Cs2PbSn2Te4 (C2/m)
functional: PBEsol
remark: without LO-TO splitting
highest optical phonon frequency at Γ: 161 cm^-1

Bi6TeO12 (R-3, rhombohedral), substitutional germanium impurity at the bismuth site, 16.7% Ge-doped
functional: MS-PBEl
total magnetic moment per cell: 1 Bohr magnetons
largest local spin magnetic moment μ_spin: 0.361 Bohr magnetons

La2Ag3Zn4In (P-4m2), neutral In-on-Ag antisite (5-fold site), 30-atom cell
functional: vdW-DF
density of states within about 0.4 eV of the Fermi energy: 0.681 states/eV per atom

Cu2Ge3O8 (C2/m), (110) surface, 9.7 Å film
functional: HSE06
remark: not the ground state; doubtful: two programs disagree under PBEsol
magnetization M: 0.15 μ_B/atom

Cd2SiGeP3As (P1)
functional: WC
remark: doubtful: it includes the strain energy of another functional's geometry
formation energy: -0.13 eV/atom

La2C2O (C2/c, monoclinic), (010) face, thickness t = 8.6 Å
functional: PBEsol
average distance from each atom to its closest neighbor: 1.974 Å
film thickness (nucleus to nucleus): 7.054 Å
shortest interatomic distance: 1.276 Å

AuHf (P4/nmm, tetragonal), (001) face, thickness t = 12.5 Å
functional: PET-MAD-S 1.6 (machine-learned potential)
surface energy per unit area: 2.71 J/m^2

Co4GaSe8 (F-43m, cubic), (001) face, thickness t = 15.0 Å
functional: BLYP
remark: doubtful: it includes the strain energy of another functional's geometry
surface energy per unit area: 0.00 J/m^2

VMnCoSi (F-43m)
functional: LDA+SOC
magnetization M: 0.20 μ_B/atom

ZrTa3Nb4 (P4/mmm, tetragonal)
functional: r2SCAN
density of states within about 0.4 eV of the Fermi energy: 1.434 states/eV per atom

magnesium nitride (Mg3N2) (Ia-3, cubic), substitutional fluorine impurity at the nitrogen site (site 1 of 2), sublattice concentration 1/16
functional: MS2
remark: doubtful: it includes the strain energy of another functional's geometry
ΔE_sub: -1.21 eV

AgTeO3 (P21/m), As substituting for Te (6-fold site), 1 in 8
functional: HSE06
ΔE_sub: 0.59 eV

MgCuO2 (P4/mmm)
functional: r2SCAN
volume: 9.2 Å³ per atom

Ta5Mo2 (C2/m), (001) surface, 14.3 Å film
functional: r2SCAN
average distance from each atom to its closest neighbor: 2.703 Å
film thickness (nucleus to nucleus): 13.04 Å
shortest interatomic distance: 2.580 Å

uranium diantimonide (USb2) (P4/nmm, tetragonal), substitutional bismuth impurity at the antimony site (8-fold site), sublattice concentration 1/16
functional: MACE-MPA-0 (machine-learned potential)
ΔE_sub: 0.53 eV

BaCa2P2 (P-3m1, trigonal), (10-11) face, thickness t = 14.5 Å
functional: HISS
electron affinity (EA): 1.36 eV

Ta15Ru (Pm-3m, cubic), neutral ruthenium antisite on the tantalum site (site 4 of 4), supercell of 32 atoms
functional: HSE06
density of states within about 0.4 eV of the Fermi energy: 0.885 states/eV per atom

CdIn5Al6N12 (Amm2, orthorhombic), two dopants in close proximity
functional: MS1
computed largest gap near EF: 0.832 eV
computed highest occupied to lowest unoccupied eigenvalue gap: 0.000 eV

Mn2Ga2Si, (0001)-oriented film, thickness t ≈ 10 Å (ordered-cell indices), Pb substitution at the outermost Ga sites
functional: HSE06
computed bandgap energy: 0.00 eV

TiTaWRu (P4mm), (110) surface, 17.7 Å film
functional: PBEsol
work function: 4.64 eV

NbWS2Te2 (Cm), sheet, 1 layer
functional: r2SCAN+D3(BJ)-ATM
remark: doubtful
work function: 5.07 eV

CsVS3 (P-1, triclinic), (110) face, thickness t = 9.9 Å
functional: PBEsol
ionisation energy: 3.78 eV

LaMnRuP2 (I-4m2), (100) surface, 8.0 Å film
functional: MACE-MPA-0 (machine-learned potential)
surface energy per unit area: 1.37 J/m^2

SiSbTe3 (R-3, rhombohedral), atomically thin sheet, 4-layer slab
functional: HSE12s
electron affinity (EA): 3.99 eV

ScHf3N2 (P-3m1, trigonal), neutral oxygen in an interstitial position, supercell of 36 atoms
functional: r2SCAN+D3(BJ)
density of states within about 0.4 eV of the Fermi energy: 0.578 states/eV per atom

LaYO3 (P6/mmm), (10-11) surface, 8.1 Å film
functional: PBEsol
surface energy per unit area: 0.74 J/m^2

AgBSe2 (P1, triclinic), substitutional bromine impurity at the selenium site (site 2 of 4), sublattice concentration 1/16
functional: BEEF-vdW
remark: doubtful: it includes the strain energy of another functional's geometry
ΔE_sub: 1.21 eV

Rh2In5 (C2/m, monoclinic)
functional: PET-OMat-S (machine-learned potential)
volume: 21.1 Å³ per atom

BeZnSeTe (Pmm2, orthorhombic), neutral beryllium antisite on the tellurium site, 32-atom supercell, elemental reference states
functional: HSE06
formation enthalpy: 4.59 eV

NbPt7 (C2/m, monoclinic), neutral niobium antisite on the platinum site (next to 12 Pt), supercell of 32 atoms
functional: r2SCAN
average outward displacement of the defect's nearest neighbors: -0.028 Å
maximum host-atom displacement: 0.055 Å

Ba2In3Bi2 (C2/m, monoclinic), (100) face, thickness t = 17.3 Å
functional: HSE06
remark: doubtful: it includes the strain energy of another functional's geometry
surface energy per unit area: 0.35 J/m^2

Ca5MgGa2 (Fmmm, orthorhombic), neutral vacant magnesium site, 32-atom supercell, elemental reference states
functional: LDA
remark: doubtful: it includes the strain energy of another functional's geometry
formation enthalpy: 0.59 eV